DFT results

According to DFT-PBE, tetragonal ordered SrHf0.5Ti0.5O3 (No. 87) (remark: doubtful: it includes the strain energy of another functional's geometry) has a formation energy of -3.28 eV/atom. According to DFT-PBE, monoclinic Sn4Ge3 (No. 12) (remark: doubtful: it includes the strain energy of another functional's geometry) has a formation energy of 0.19 eV/atom. At the DFT (LDA) level, orthorhombic ZnAl2P2I2 (No. 42) (remark: doubtful: it includes the strain energy of another functional's geometry) shows a formation energy of -0.43 eV/atom. At the PET-MAD-S 1.6 (machine-learned potential) level, orthorhombic YScAlInN4 (No. 25) shows a formation energy of -1.22 eV/atom. At the DFT-PBEsol level, FeCoPtNi (Pmmm) shows a formation energy of -0.13 eV/atom. According to PET-OMat-S (machine-learned potential), hexagonal Y2In (No. 194) has a formation energy of -0.40 eV/atom. According to DFT-PBEsol, SnPb2SiCGe3 (Amm2) has a formation energy of 0.50 eV/atom. At the TPSS level, a two-dimensional crystal of monoclinic ordered SnS1.5Se0.5 (No. 12) (layer number N = 1) (remark: doubtful: it includes the strain energy of another functional's geometry) shows a formation energy of -0.42 eV/atom. At the PET-OMat-S (machine-learned potential) level, LiIr3 (Imm2) shows a formation energy of -0.19 eV/atom. At the DFT-PBEsol level, orthorhombic Cs3CuAu2Zr3N6 (No. 21) shows a formation energy of -0.46 eV/atom. According to DFT (LDA), monoclinic bismuth disulfide (BiS2) (No. 12) (remark: doubtful: it includes the strain energy of another functional's geometry) has a formation energy of -0.48 eV/atom. According to MACE-MPA-0 (machine-learned potential), trigonal gadolinium scandate (GdScO3) (No. 164) has a formation energy of -3.53 eV/atom.